| Crystal | Space group | System | Theory | Remark | Total magnetic moment per atom [Bohr magnetons per atom] |
|---|---|---|---|---|---|
| CoGeO3 | C2/c, no. 15 | FM state | DFT-LDA | - | 0.6 |
| LaNd | R-3m, no. 166 | (0001) plane strained biaxially by -0.75% | DFT (PBEsol) | - | 2.0 |
| Fe2SrP4O14 | P-1, no. 2 | +3% biaxial strain parallel to (001), zero out-of-plane strain | rSCAN | not the ground state | 0.5 |
| ReMo2NbS8 | P-6m2, no. 187 | (0001) plane strained biaxially by +1.6% | PBE+D3(BJ) | - | 0.0 |
| Co2FeMn | P2/m, no. 10 | - | DFT (PBE) | - | 2.2 |
| VAg3 | Pm-3m | -0.5% uniaxial strain along [111] | PW91 | - | 0.9 |
| NiIr | R-3m | on the lattice of NiCu | DFT (PBEsol) | - | 0.0 |
| V2SbAsS6 | Cm, no. 8 | at the lattice parameters of V2PAsS6 | PBE+D3(BJ) | - | 0.4 |